Hf₃ZrCN₃ in Pmmm by HSEsol → density of states within about 0.2 eV of the Fermi level 0.236 states/eV per atom
Ba₂MgCu in R3m by M06-SX → density of states within about 0.2 eV of the Fermi level 0.655 states/eV per atom, mean Fermi velocity 5.174 10⁵ m/s
VNi₆Bi in P4/mmm, ε_biax = -2% in the (001) plane by HSE06 → density of states within about 0.2 eV of the Fermi level 0.490 states/eV per atom, energy relative to the unstrained cell 7.655 meV/atom, mean in-plane stress, positive in tension -5.362 GPa
FeNiP in P6̄2m, applied [112̄0]–[0001] shear of +3.6% by MS0 → density of states within about 0.2 eV of the Fermi level 0.381 states/eV per atom, spin polarisation near the Fermi level 12.16 %, largest spin moment on one atom 1.871 μB
Mg2Lu2Zr in I4/mmm by r²SCAN → density of states within about 0.2 eV of the Fermi level 0.663 states/eV per atom
MgHfNi₄ in F4̄3m by LDA → density of states within about 0.2 eV of the Fermi level 0.647 states/eV per atom
MgZr₃P in Pm3̄m by MS-PBEl → density of states within about 0.2 eV of the Fermi level 0.643 states/eV per atom
ZrCr2Mn in F-43m by r²SCAN → density of states within about 0.2 eV of the Fermi level 0.741 states/eV per atom, mean Fermi velocity 3.810 10⁵ m/s
SnPb₃C₂Ge₂ in Pmm2 by HSE06 → density of states within about 0.2 eV of the Fermi level 0.209 states/eV per atom
Sc₃Pb in P6₃/mmc by LDA → density of states within about 0.2 eV of the Fermi level 2.000 states/eV per atom
Al₄NPSb₂ in Pm by LDA → density of states within about 0.2 eV of the Fermi level 0.136 states/eV per atom
Sc₂CdIn in Fm3̄m by r2SCAN+SOC → density of states within about 0.2 eV of the Fermi level 0.809 states/eV per atom, mean Fermi velocity 2.705 10⁵ m/s
Mo₂Ru₃Ag₂Rh in Amm2 by optPBE-vdW → density of states within about 0.2 eV of the Fermi level 0.773 states/eV per atom
LaMn₂Sb₂ in P3̄m1 by HSE06 → density of states within about 0.2 eV of the Fermi level 0.410 states/eV per atom, largest spin moment on one atom 4.395 μB
Nb₄TaMo₃ in P4/mmm by AM05 → density of states within about 0.2 eV of the Fermi level 0.812 states/eV per atom
SrPdPt₂O₆ in Cmmm, +4.5% biaxial strain parallel to (100), zero out-of-plane strain by SOGGA → density of states within about 0.2 eV of the Fermi level 0.350 states/eV per atom, energy relative to the unstrained cell 55.36 meV/atom, mean in-plane stress, positive in tension 14.88 GPa